With rev-vdW-DF2, we obtain for substitutional Mg replacing one Si atom at a depth of 5.4 Å beneath the Si-terminated C49-TiSi2(021) surface (lattice constants in the order a < c < b) (remark: the real surface would probably be partly covered by its own adatoms) a height of Mg above the clean surface's top atoms of -5.59 Å, a displacement of Mg from the lattice site of 0.42 Å, a distance from Mg to the nearest Si of 2.56 Å, a distance from Mg to the nearest Ti of 2.65 Å, a Bader charge of Mg of 1.40 e and a largest displacement of a host atom of 0.18 Å.